First-principles data

Q: What does PET-MAD-S 1.6 (machine-learned potential) give for Mg substituting for Tl in Fr2AgTlI6 in Fm-3m (1 in 4)?
A: The energy of substitution is -1.87 eV.

Q: What does LDA give for Ni3Sn-type InTi3 (remark: doubtful: the average over energy may be far from the value at the Fermi level itself, and can even change the other way)?
A: The electronic DOS in a window of about ±0.4 eV centered on the Fermi energy is 1.302 states/eV per atom.

Q: What does LDA give for the (100) surface plane of orthorhombic Mo3Nb2Ta in Pmma, #51 (film 9.1 angstroms in thickness) (remark: doubtful: it includes the strain energy of another functional's geometry)?
A: The surface energy γ is 2.96 J m⁻².

Task: estimate the GGA-PBEsol result for Rh substituting for Ga (2-fold site) in FeGa3 in P42/mnm (1 in 24).
Answer: a-axis length 6.204 Å, c lattice constant 6.370 Å, ⟨dNN⟩ (dopant site, 2-fold coordination) 2.552 Å and volumetric strain based on volume per atom -0.516 %

Q: What does r2SCAN+D3(BJ)-ATM give for a neutral S vacancy (site 1 of 5) in a sheet of Ta2Mo3S10 (30-atom cell)?
A: The vacuum work function is 5.78 eV.

Q: What does HSE03 give for the (100) surface of YScSb in P4/nmm (10.7 Å film)?
A: The electronic DOS in a window of about ±0.2 eV centered on the Fermi energy is 0.902 states/eV per atom.

Task: estimate the r²SCAN result for the (010) surface plane of orthorhombic Al2CuMgPd2Y3 in Amm2, #38 (film 6.2 angstroms in thickness).
Answer: avg. NN distance rNN 2.733 Å, slab thickness between the outermost nuclei 4.818 Å and minimum atomic pair distance r_min 2.600 Å

Task: estimate the MS-B86bl result for the (001) surface of La2GaN3 in C2/c (17.8 Å film).
Answer: conduction band minimum below the vacuum level 2.31 eV

Task: estimate the r²SCAN result for the (010) surface plane of orthorhombic B4V3 in Immm, #71 (film 4.5 angstroms in thickness).
Answer: electronic DOS in a window of about ±0.2 eV centered on the Fermi energy 0.745 states/eV per atom

Q: What does GGA-PBEsol give for the (110) surface plane of cubic Ge2Ir in Fm-3m, #225 (film 4.2 angstroms in thickness)?
A: The electronic DOS in a window of about ±0.2 eV centered on the Fermi energy is 0.485 states/eV per atom.

Q: What does optB88-vdW give for the (10-10) surface plane of rhombohedral InRuZr6 in R-3, #148 (film 7.0 angstroms in thickness) (remark: doubtful: it includes the strain energy of another functional's geometry)?
A: The surface energy γ is 1.73 J m⁻².

Q: What does r²SCAN give for a neutral Mo vacancy in trigonal C2MoTa in P-3m1, #164 (36 atoms per supercell)?
A: The electronic DOS in a window of about ±0.4 eV centered on the Fermi energy is 0.555 states/eV per atom.